{"formula": "free-standing (001) slab of polar orthorhombic (Pca21) HfO₂ with 6 cation layers", "case": "c polar, 52 Å² 1×2 cell, 2 × (OH⁻ on the P+ surface, H⁺ on the P− surface), 2 Sc replacing Hf in the outermost cation layer at P+, 1 oxygen vacancy per cell", "xc": "LDA on r2SCAN+rVV10 geometries", "remark": "the same calculation in r2SCAN+rVV10 missed its lab check", "segregation energy from the film's middle (negative if favorable) [eV per Sc]": -0.017}